Calculated properties

Formula & Symmetry & System & Method & Result \\
\hline
monoclinic Th$_{2}$NaK$_{3}$O$_{6}$ & #15 & N substitutional on O, Wyckoff site 8f, x = 0.15, y = 0.27, z = 0.65 & r2SCAN with HSE06 band edges & transition level above valence band (+1/0) 1.20 eV; transition level below conduction band (+1/0) 4.06 eV; transition level above valence band (0/-1) 2.56 eV; transition level below conduction band (0/-1) 2.71 eV \\
monoclinic Ir$_{2}$Y$_{5}$O$_{12}$ & #12 & neutral Y vacancy defect, Y-rich chemical potentials, position 4i, (x, y, z) = (0.31, 0, 0.67) & r2SCAN meta-GGA & unrelaxed formation energy 12.62 eV; change of net moment 1 μB \\
orthorhombic Li$_{2}$IBr·2H$_{2}$O & #25 & - & r2SCAN+rVV10 & energy above hull 9 meV/atom; cohesive energy 3.42 eV/atom; density 3.08 g/cm³; formation energy with spin-orbit coupling -1.291 eV/atom \\
orthorhombic Cu$_{2}$Sr$_{3}$O$_{5}$(112) & #71 & top layer O, then Cu, from the bulk band edges & r2SCAN meta-GGA & ionization energy 4.94 eV \\
orthorhombic Li$_{4}$PbO$_{4}$ (lithium orthoplumbate) & #63 & (110) face, top layer Li, then 2 Li, from the bulk band edges & r2SCAN meta-GGA & electron affinity 3.42 eV \\
orthorhombic InNi$_{2}$La(100) & #51 & top layer half a layer of Ni, then LaNiIn & r2SCAN meta-GGA & work function 3.46 eV \\
chekhovichite (Bi$_{2}$Te$_{4}$O$_{11}$) & - & Te self-interstitial, in the growth regime where the defect forms most readily & r2SCAN with HSE06 band edges & formation energy with Fermi level at valence band top (charge +4) -5.10 eV; formation energy with Fermi level at valence band top (charge +3) -2.55 eV; formation energy with Fermi level at valence band top (charge +2) -0.98 eV; formation energy with Fermi level at valence band top (charge +1) 1.46 eV; formation energy with Fermi level at valence band top (charge 0) 3.19 eV; formation energy with Fermi level at valence band top (charge -1) 5.58 eV \\
monoclinic hafnium oxide & - & Ca substitutional on Hf & PBE0 & metastable transition level above valence band (-1/-2) 1.27 eV \\